Simulation summary

a perovskite SrTiO3 supercell of 4 formula units with 1 Ti replaced by Zn and 1 O removed (lowest-energy configuration found, zero stress, space group Cm, pseudocubic axes with a ≤ b ≤ c) was studied in PBEsol on r2SCAN+rVV10 geometries (remark: not checked against measurements; its symmetry isn't settled), where its mean Born effective charge of Zn along a equals 2.99 e, its mean Born effective charge of Zn along b equals 2.78 e, its mean Born effective charge of Zn along c equals 1.84 e, its mean Born effective charge of O along a equals -2.88 e, its mean Born effective charge of O along b equals -2.82 e and its mean Born effective charge of O along c equals -2.66 e.